Computed values

formula  case  method  remark  initial-state In 1s core-level binding energy shift relative to the In average in the defect-free film [eV]  In 1s binding energy shift in the initial-state approximation, relative to the same atom without the defect [eV]
amorphous oxide with a metal composition of In:Ga:Zn = 3:2:1  In atom (with a share of the trapped electrons; neighbours O at 2.17, 2.19, 2.26, 2.29 and 2.35 Å; nearest metal In at 2.95 Å; 2.68 Å from the defect) at interstitial H (charge -1; as a hydroxyl; nearest metals Ga at 2.4 Å, Ga at 2.5 Å, Zn at 2.5 Å, In at 2.7 Å and In at 2.7 Å)  DFT (r2SCAN)  not checked against measurements; a learned potential made the glass; it may ionize in a larger cell; metals trap two of the electrons, and in HSE06 such forms are almost never as stable as charge +1; without the cell's charged background, about 0.2 eV higher per unit of positive charge; with the core hole its sign may differ  0.33  0.62